{"formula": "B2NSb", "sg": "R3m, No. 160", "xc": "PET-OMAD-S (machine-learned potential)", "formation energy [eV per atom]": 0.62}
{"formula": "Bi2Th", "sg": "P4/nmm, No. 129", "xc": "r²SCAN", "formation energy [eV per atom]": -0.67}
{"formula": "ordered Hf0.5Ti0.5O", "sg": "P-6, No. 174", "xc": "GGA-PBEsol", "formation energy [eV per atom]": -2.85}
{"formula": "AlTl2In3Sb6", "sg": "C222, No. 21", "xc": "SevenNet-0 (machine-learned potential)", "formation energy [eV per atom]": -0.06}
{"formula": "ScBN2", "sg": "P-6m2, No. 187", "xc": "vdW-DF2", "formation energy [eV per atom]": -0.12}
{"formula": "ordered Ga0.25Sc0.75N", "sg": "Pmmm, No. 47", "xc": "GGA-PBE", "formation energy [eV per atom]": -1.61}
{"formula": "ordered Ge0.5Si0.5O2", "sg": "C2, No. 5", "xc": "SevenNet-0 (machine-learned potential)", "formation energy [eV per atom]": -2.24}
{"formula": "NbBiSb2O10", "sg": "Pm, No. 6", "xc": "r²SCAN", "remark": "doubtful: it includes the strain energy of another functional's geometry", "formation energy [eV per atom]": -1.53}
{"formula": "Na2Sn2O3", "sg": "R-3m", "xc": "GGA-PBE", "formation energy [eV per atom]": -1.36}
{"formula": "PtNd2O4", "sg": "Fmmm, No. 69", "xc": "GGA-PBEsol", "formation energy [eV per atom]": -2.10}
{"formula": "TaVW2S8", "sg": "Pmm2", "xc": "SevenNet-0 (machine-learned potential)", "remark": "doubtful: it includes the strain energy of another functional's geometry", "formation energy [eV per atom]": -0.88}
{"formula": "Mn2RuBa3O9", "sg": "R3m, No. 160", "xc": "GGA-PBEsol", "formation energy [eV per atom]": -2.19}